First-principles data

With DFT (r2SCAN), we obtain for Y2AsSe [P4/mmm] a V/N of 24.2 Å³ per atom.
With DFT (r2SCAN), we obtain for Y3CoB7 [No. 63] a V/N of 11.4 Å³ per atom.
With DFT (r2SCAN), we obtain for Sr2PtCuIn4 [No. 38] a V/N of 24.6 Å³ per atom.
Calculations on ordered Cs0.75Na0.25Si [No. 63] with DFT (r2SCAN) yield a V/N of 35.0 Å³ per atom.
With r2SCAN+rVV10, we obtain for KMnPuS3 [No. 63] a V/N of 25.4 Å³ per atom.
Calculations on La5Mg4Cu [No. 123] with DFT (r2SCAN) yield a V/N of 30.0 Å³ per atom.
With DFT (r2SCAN), we obtain for Zr3PN6 [No. 36] a V/N of 11.6 Å³ per atom.
With r2SCAN+rVV10, we obtain for Rb2Na2PuSe4 [No. 12] a V/N of 29.9 Å³ per atom.
With DFT (r2SCAN), we obtain for BaCaMo2O8 [I-4m2] a V/N of 17.1 Å³ per atom.
With r2SCAN+rVV10, we obtain for AgSnP2Se6 [No. 5] a V/N of 25.2 Å³ per atom.
Calculations on La2Rh4In3 [No. 64] with DFT (r2SCAN) yield a V/N of 20.6 Å³ per atom.
With r2SCAN+rVV10, we obtain for CsLiCd2Br6 [No. 15] a V/N of 33.1 Å³ per atom.
Calculations on Y6N5F [No. 12] with DFT (r2SCAN) yield a V/N of 14.7 Å³ per atom.
With r2SCAN+U, we obtain for Fe38O39 [No. 2] a V/N of 10.3 Å³ per atom.
With DFT (r2SCAN), we obtain for AcIrBeN [No. 129] a V/N of 15.9 Å³ per atom.
With DFT (r2SCAN), we obtain for TiVAl [P63/mmc] a V/N of 15.6 Å³ per atom.